Computed values

compound  space group  theory  result
Ba2PbYCu3O7  Cm  r²SCAN shifted to the HSE06 gap  refractive index n at 589 nm for polarisation normal to (100) 2.15; n (E ∥ c, λ = 589 nm) 2.56; b-axis refractive index at 589 nm 2.57
monoclinic KBaVS$_4$  P2$_1$/m  r²SCAN+rVV10 shifted to the HSE06 gap  refractive index at 589 nm at 32° to the c axis 2.44; refractive index for 589 nm light polarised at an angle of 14° to the a-axis 2.58; b-axis refractive index at 589 nm 2.61